DFT results

* SrCaGaSn (Amm2, orthorhombic): DFT-r2SCAN reflectivity (450 nm) 46 %, reflectivity (550 nm) 44 %, reflectivity (633 nm) 47 %, reflectivity (650 nm) 47 %
* LaScMg2 (P4/mmm): DFT-r2SCAN reflectivity (450 nm) 58 %, reflectivity (550 nm) 63 %, reflectivity (633 nm) 65 %, reflectivity (650 nm) 65 %
* Ba₂Rh₂In (Immm, orthorhombic): DFT-r2SCAN reflectivity (450 nm) 52 %, reflectivity (550 nm) 48 %, reflectivity (633 nm) 49 %, reflectivity (650 nm) 49 %
* Hf₂BSe (R3̄m, rhombohedral): DFT-r2SCAN reflectivity (450 nm) 35 %, reflectivity (550 nm) 38 %, reflectivity (633 nm) 41 %, reflectivity (650 nm) 41 %
* RhPtZn₆ (Pmm2, orthorhombic): DFT-r2SCAN reflectivity (450 nm) 49 %, reflectivity (550 nm) 58 %, reflectivity (633 nm) 63 %, reflectivity (650 nm) 65 %
* NiTi2S4 (Cm): DFT-r2SCAN reflectivity (450 nm) 42 %, reflectivity (550 nm) 39 %, reflectivity (633 nm) 41 %, reflectivity (650 nm) 41 %
* Y₃PdAu₂In₃ (P6̄2m, hexagonal): DFT-r2SCAN reflectivity (450 nm) 48 %, reflectivity (550 nm) 54 %, reflectivity (633 nm) 53 %, reflectivity (650 nm) 54 %
* ScNbRu₂ (Fm3̄m, cubic): DFT-r2SCAN reflectivity (450 nm) 56 %, reflectivity (550 nm) 55 %, reflectivity (633 nm) 56 %, reflectivity (650 nm) 56 %
* Sn₆SbAs₂Te₃ (C2/m, monoclinic): r2SCAN+rVV10 reflectivity (450 nm) 76 %, reflectivity (550 nm) 71 %, reflectivity (633 nm) 74 %, reflectivity (650 nm) 75 %
* MgSb₃ (Cmcm, orthorhombic): r2SCAN+rVV10 reflectivity (450 nm) 58 %, reflectivity (550 nm) 63 %, reflectivity (633 nm) 67 %, reflectivity (650 nm) 68 %
* Nb₃CoAl₃Si₂ (P6̄2m, hexagonal): DFT-r2SCAN reflectivity (450 nm) 45 %, reflectivity (550 nm) 57 %, reflectivity (633 nm) 65 %, reflectivity (650 nm) 64 %
* YPd₅Au₂ (Pbam, orthorhombic): DFT-r2SCAN reflectivity (450 nm) 50 %, reflectivity (550 nm) 54 %, reflectivity (633 nm) 59 %, reflectivity (650 nm) 60 %
* Ca₂PtGa₇ (P4̄m2, tetragonal): DFT-r2SCAN reflectivity (450 nm) 61 %, reflectivity (550 nm) 61 %, reflectivity (633 nm) 60 %, reflectivity (650 nm) 60 %
* SrMg9Au2 (I41/amd): DFT-r2SCAN reflectivity (450 nm) 72 %, reflectivity (550 nm) 74 %, reflectivity (633 nm) 76 %, reflectivity (650 nm) 77 %
* LaScPd₆ (P4/mmm, tetragonal): DFT-r2SCAN reflectivity (450 nm) 58 %, reflectivity (550 nm) 54 %, reflectivity (633 nm) 50 %, reflectivity (650 nm) 49 %
* SrMgAu (P4/nmm, tetragonal): DFT-r2SCAN reflectivity (450 nm) 68 %, reflectivity (550 nm) 67 %, reflectivity (633 nm) 69 %, reflectivity (650 nm) 68 %